First-principles data

According to transition-state theory with Eckart tunneling on r2SCAN-D4//ωB97X-D3(BJ), the gas-phase reaction SiCl3(CH2CH2CH3) + cyclo[CH2SiH2CH2SiH2] → SiCl2(CH2CH2CH3)(CH2SiH2CH2SiH2Cl) (second reactant: a molecular model of a carbosilane ring of two Si; surface modeled: a low-k organosilicate) (remark: not checked against measurements) has a log₁₀ of the second-order rate constant (cm³ molecule⁻¹ s⁻¹) in the infinite-pressure limit at 100 °C of -41.5, a log₁₀ of the second-order rate constant (cm³ molecule⁻¹ s⁻¹) in the infinite-pressure limit at 200 °C of -36.1, a log₁₀ of the second-order rate constant (cm³ molecule⁻¹ s⁻¹) in the infinite-pressure limit at 300 °C of -32.6 and a log₁₀ of the second-order rate constant (cm³ molecule⁻¹ s⁻¹) in the infinite-pressure limit at 400 °C of -30.1.
According to transition-state theory with Eckart tunneling on ωB97M-V//ωB97X-D3(BJ), the gas-phase reaction SiCl(CH3)3 + SiF(OH)(OSiH3)2 → Si(CH3)3(OSiF(OSiH3)2) + HCl (second reactant: a molecular model of a silanol beside a fluoride; surface modeled: silica) (remark: not checked against measurements) has a log₁₀ of the second-order rate constant (cm³ molecule⁻¹ s⁻¹) in the infinite-pressure limit at 100 °C of -31.8, a log₁₀ of the second-order rate constant (cm³ molecule⁻¹ s⁻¹) in the infinite-pressure limit at 200 °C of -28.6, a log₁₀ of the second-order rate constant (cm³ molecule⁻¹ s⁻¹) in the infinite-pressure limit at 300 °C of -26.5 and a log₁₀ of the second-order rate constant (cm³ molecule⁻¹ s⁻¹) in the infinite-pressure limit at 400 °C of -25.0.
According to transition-state theory with Eckart tunneling on PBE0-D3(BJ)//ωB97X-D3(BJ), the SiH(CH3)2 + H2O abstraction channel of the gas-phase SiH2(CH3)2 + OH reaction (remark: overstated, as the saddle lies below the reactants) has a log₁₀ of the second-order rate constant (cm³ molecule⁻¹ s⁻¹) in the infinite-pressure limit at 100 °C of -10.7, a log₁₀ of the second-order rate constant (cm³ molecule⁻¹ s⁻¹) in the infinite-pressure limit at 200 °C of -10.8, a log₁₀ of the second-order rate constant (cm³ molecule⁻¹ s⁻¹) in the infinite-pressure limit at 300 °C of -10.9 and a log₁₀ of the second-order rate constant (cm³ molecule⁻¹ s⁻¹) in the infinite-pressure limit at 400 °C of -10.9.
According to transition-state theory with Eckart tunneling on PBE0-D3(BJ)//ωB97X-D3(BJ), the insertion SiHCl3(g) + SiF2(g) → SiHCl2SiClF2(g) (remark: the same calculation in ωB97M-V missed its lab check on rates; may be far slower at low pressure) has a log₁₀ of the second-order rate constant (cm³ molecule⁻¹ s⁻¹) in the infinite-pressure limit at 100 °C of -21.2, a log₁₀ of the second-order rate constant (cm³ molecule⁻¹ s⁻¹) in the infinite-pressure limit at 200 °C of -19.8, a log₁₀ of the second-order rate constant (cm³ molecule⁻¹ s⁻¹) in the infinite-pressure limit at 300 °C of -18.9 and a log₁₀ of the second-order rate constant (cm³ molecule⁻¹ s⁻¹) in the infinite-pressure limit at 400 °C of -18.2.
According to transition-state theory with Eckart tunneling on r2SCAN-D4//ωB97X-D3(BJ), the gas-phase abstraction Ir(acac)(cod) + H → Ir(CH3C(O)CHC(CH2)O)(cod) + H2 (acac: acetylacetonate, cod: 1,5-cyclooctadiene) (remark: not checked against measurements) has a log₁₀ of the second-order rate constant (cm³ molecule⁻¹ s⁻¹) in the infinite-pressure limit at 100 °C of -10.9, a log₁₀ of the second-order rate constant (cm³ molecule⁻¹ s⁻¹) in the infinite-pressure limit at 200 °C of -10.8, a log₁₀ of the second-order rate constant (cm³ molecule⁻¹ s⁻¹) in the infinite-pressure limit at 300 °C of -10.7 and a log₁₀ of the second-order rate constant (cm³ molecule⁻¹ s⁻¹) in the infinite-pressure limit at 400 °C of -10.7.
According to transition-state theory with Eckart tunneling on ωB97M-V//ωB97X-D3(BJ), the gas-phase reaction HN(CH3)2 + Si(OCH3)(OSiH3)3 → CH3OH + Si(OSiH3)3(N(CH3)2) (second reactant: a molecular model of a methoxy group; surface modeled: silica) (remark: not checked against measurements) has a log₁₀ of the second-order rate constant (cm³ molecule⁻¹ s⁻¹) in the infinite-pressure limit at 100 °C of -30.0, a log₁₀ of the second-order rate constant (cm³ molecule⁻¹ s⁻¹) in the infinite-pressure limit at 200 °C of -27.3, a log₁₀ of the second-order rate constant (cm³ molecule⁻¹ s⁻¹) in the infinite-pressure limit at 300 °C of -25.5 and a log₁₀ of the second-order rate constant (cm³ molecule⁻¹ s⁻¹) in the infinite-pressure limit at 400 °C of -24.2.
According to transition-state theory with Eckart tunneling on PW6B95-D3(BJ)//ωB97X-D3(BJ), the gas-phase proton-transfer reaction BBr3 + HCOOH → BBr2OCHO + HBr (remark: the same calculation in ωB97M-V missed its lab check on rates; overstated, as the saddle lies below the reactants) has a log₁₀ of the second-order rate constant (cm³ molecule⁻¹ s⁻¹) in the infinite-pressure limit at 100 °C of -13.7, a log₁₀ of the second-order rate constant (cm³ molecule⁻¹ s⁻¹) in the infinite-pressure limit at 200 °C of -13.9, a log₁₀ of the second-order rate constant (cm³ molecule⁻¹ s⁻¹) in the infinite-pressure limit at 300 °C of -13.9 and a log₁₀ of the second-order rate constant (cm³ molecule⁻¹ s⁻¹) in the infinite-pressure limit at 400 °C of -14.0.
According to transition-state theory with Eckart tunneling on r2SCAN-D4//ωB97X-D3(BJ), the gas-phase reaction Hf(CH3)2Cp2 + cyclo[CH2SiH2CH2SiH2] → Hf(CH2SiH2CH2SiH2(cyclo[CHCHCHCHCH]))(CH3)2Cp (second reactant: a molecular model of a carbosilane ring of two Si; surface modeled: a low-k organosilicate) (remark: not checked against measurements; another of the model's groups binds in the highest saddle, which may lie too low; part of the path wasn't followed, so the barrier may be higher) has a log₁₀ of the second-order rate constant (cm³ molecule⁻¹ s⁻¹) in the infinite-pressure limit at 100 °C of -44.7, a log₁₀ of the second-order rate constant (cm³ molecule⁻¹ s⁻¹) in the infinite-pressure limit at 200 °C of -38.7, a log₁₀ of the second-order rate constant (cm³ molecule⁻¹ s⁻¹) in the infinite-pressure limit at 300 °C of -34.7 and a log₁₀ of the second-order rate constant (cm³ molecule⁻¹ s⁻¹) in the infinite-pressure limit at 400 °C of -31.8.
According to transition-state theory with Eckart tunneling on ωB97M-V//ωB97X-D3(BJ), the gas-phase silylation Al(CH3)2Cl + SiH2Cl2 → Al(SiHCl2)(CH3)Cl + CH4 (remark: not checked against measurements) has a log₁₀ of the second-order rate constant (cm³ molecule⁻¹ s⁻¹) in the infinite-pressure limit at 100 °C of -35.1, a log₁₀ of the second-order rate constant (cm³ molecule⁻¹ s⁻¹) in the infinite-pressure limit at 200 °C of -30.9, a log₁₀ of the second-order rate constant (cm³ molecule⁻¹ s⁻¹) in the infinite-pressure limit at 300 °C of -28.0 and a log₁₀ of the second-order rate constant (cm³ molecule⁻¹ s⁻¹) in the infinite-pressure limit at 400 °C of -26.0.
According to transition-state theory with Eckart tunneling on PBE0-D3(BJ)//ωB97X-D3(BJ), the gas-phase reaction CoCp(CO) + SiF(OH)(OSiH3)2 → CoH(OSiF(OSiH3)2)Cp(CO) (second reactant: a molecular model of a silanol beside a fluoride; surface modeled: silica) (remark: not checked against measurements; needs a change of spin, so may be far slower) has a log10 of the high-pressure rate constant k_∞ (cm³ molecule⁻¹ s⁻¹) on the singlet potential energy surface at T = 100 °C of -30.3, a log10 of the high-pressure rate constant k_∞ (cm³ molecule⁻¹ s⁻¹) on the singlet potential energy surface at T = 200 °C of -27.8, a log10 of the high-pressure rate constant k_∞ (cm³ molecule⁻¹ s⁻¹) on the singlet potential energy surface at T = 300 °C of -26.1 and a log10 of the high-pressure rate constant k_∞ (cm³ molecule⁻¹ s⁻¹) on the singlet potential energy surface at T = 400 °C of -24.8.
At the transition-state theory with Eckart tunneling on r2SCAN-D4//ωB97X-D3(BJ) level, Pt(CH3)2(CO) + Si2H6 → Pt(SiH3)2(CH3)2(CO) (gas phase, oxidative addition) (remark: the same calculation in ωB97M-V missed its lab check on rates; overstated, as the saddle lies below the reactants; may be far slower at low pressure) shows a log₁₀ of the second-order rate constant (cm³ molecule⁻¹ s⁻¹) in the infinite-pressure limit at 100 °C of -9.5, a log₁₀ of the second-order rate constant (cm³ molecule⁻¹ s⁻¹) in the infinite-pressure limit at 200 °C of -9.7, a log₁₀ of the second-order rate constant (cm³ molecule⁻¹ s⁻¹) in the infinite-pressure limit at 300 °C of -10.3 and a log₁₀ of the second-order rate constant (cm³ molecule⁻¹ s⁻¹) in the infinite-pressure limit at 400 °C of -10.9.
According to transition-state theory with Eckart tunneling on r2SCAN-D4//ωB97X-D3(BJ), the gas-phase addition MoO2F2 + SiH4 → MoH(O)(SiH3O)F2 (remark: not checked against measurements; may be far slower at low pressure) has a log₁₀ of the second-order rate constant (cm³ molecule⁻¹ s⁻¹) in the infinite-pressure limit at 100 °C of -22.8, a log₁₀ of the second-order rate constant (cm³ molecule⁻¹ s⁻¹) in the infinite-pressure limit at 200 °C of -20.8, a log₁₀ of the second-order rate constant (cm³ molecule⁻¹ s⁻¹) in the infinite-pressure limit at 300 °C of -19.4 and a log₁₀ of the second-order rate constant (cm³ molecule⁻¹ s⁻¹) in the infinite-pressure limit at 400 °C of -18.5.